Computed values

| formula | system | theory | Mayer bond order of the longer additional Cl-Zn bond between the two reactants | Σq_Hirshfeld (atoms of reactant 1) [e] |
|---|---|---|---|---|
| product complex of the vapor-phase ligand redistribution NbCl5 + Zn(C2H5)2 → Nb(C2H5)Cl4 + Zn(C2H5)Cl | total electron spin 0 | ωB97X-D3(BJ) | 0.31 | -0.12 |